Calculated properties

## Ba3HfZrO7 (I4mm)
GGA-PBEsol results
volume per atom: 15.8 Å³/atom